When GeSiS<sub>2</sub>Se<sub>2</sub> (space group C2) (under uniaxial strain of +1% in the [001] direction) is calculated with mBJ, the theoretical bandgap energy is 2.32 eV.